Simulation summary

Formula	Space group	Theory	Result
CeAgCl5 (cerium silver chloride)	C2/c, no. 15	r2SCAN+rVV10	distance to the convex hull 47 meV atom⁻¹; E_coh 3.80 eV/atom; crystal density 3.64 g cm⁻³
Cu1 K1 O8 S2	P-1, no. 2	r2SCAN+SOC	spin splitting ΔE_VB 0.00 meV; linear-in-k valence-band spin-splitting parameter 0.00 eV Å; SOC-induced conduction-band spin splitting 0.00 meV; spin-splitting coefficient α for conduction electrons 0.00 eV Å
Pt5Ge (platinum germanide)	C2/m, no. 12	r²SCAN	plasma energy ħω_p 4.66 eV; Fermi-surface rms average of v_F 4.35 ×10⁵ m/s; resistivity–mean free path product (ρλ) 11.1 ×10⁻¹⁶ Ω m²; ω_p,min 3.43 eV; maximum plasma frequency 5.73 eV; ρλ along the most favorable axis 7.79 ×10⁻¹⁶ Ω m²
RbKCaCl4 (rubidium potassium calcium chloride)	I4mm, no. 107	r2SCAN+rVV10	m_e* (∥ ab) 0.46 m₀; m_e*[001] 0.49 m₀
Ti-Cr-Ir compound Ti4CrIr3	P4/mmm, no. 123	r²SCAN	calculated VBM–CBM gap 0.00 eV
LaTiNi2Ge2 (lanthanum titanium nickel germanide)	P-3m1, no. 164	r²SCAN	volume 17.3 Å3/atom
As1 Hf1 Sb1 Zr1	P63mc, no. 186	r²SCAN	magnitude of the Zr quadrupole coupling constant 9.55 MHz; highest Zr NQR frequency 2.86 MHz; principal component of the electric field gradient at the antimony site -3.28 ×10²¹ V/m²; electric field gradient asymmetry η at the antimony nucleus 0.00; magnitude of the Sb quadrupole coupling constant 43.1 MHz; highest Sb NQR frequency 12.9 MHz
Y2Rh3Sb (yttrium rhodium antimonide)	P63/mmc, no. 194	r²SCAN	magnitude of the Sb quadrupole coupling constant 31.2 MHz; highest Sb NQR frequency 9.36 MHz
Al2 Au1 Cr1 Ir2 Ti2	P-4m2, no. 115	r²SCAN	plasma energy ħω_p 3.01 eV; Fermi-surface rms average of v_F 3.30 ×10⁵ m/s; resistivity–mean free path product (ρλ) 21.1 ×10⁻¹⁶ Ω m²; ω_p,min 2.95 eV; maximum plasma frequency 3.12 eV; ρλ along the most favorable axis 18.5 ×10⁻¹⁶ Ω m²
NaTlPaCl6 (sodium thallium protactinium chloride)	P-31c, no. 163	r2SCAN+rVV10	E_form -2.02 eV/atom
Cu5PS4Cl2	Amm2	r2SCAN shifted to the HSE06 gap	index of refraction along a at a wavelength of 589 nm 2.80; refractive index along the b axis at 589 nm 2.97; refractive index for 589 nm light polarised parallel to the c-axis 2.81
NaY2SbO6	R3	HSE06	calculated E_g^dir 5.41 eV; calculated SOC-corrected band gap 5.16 eV; calculated direct band gap with SOC 5.39 eV
CaMn2(P2O7)2	P1	r2SCAN+U	elastic stiffness constant C45 0.4 GPa; elastic stiffness constant C46 2.2 GPa; elastic stiffness constant C56 -6.2 GPa
F5 Ge4 O29 Y14	P1, no. 1	HSE06	calculated E_g^dir 2.23 eV
DyCo4B4 (dysprosium cobalt boride)	P42/nmc, no. 137	r²SCAN	plasma energy ħω_p 2.20 eV; Fermi-surface rms average of v_F 2.16 ×10⁵ m/s; resistivity–mean free path product (ρλ) 24.7 ×10⁻¹⁶ Ω m²; ω_p,min 1.42 eV; maximum plasma frequency 2.50 eV; ρλ along the most favorable axis 20.1 ×10⁻¹⁶ Ω m²
Tl2Ni(SeO4)2·6H2O	P21/c	r2SCAN+U	hole effective mass at 19° from the a axis 3.0 m₀; m*_h,b 7.3 m₀; effective mass of holes at 19° to the ab-plane normal 8.3 m₀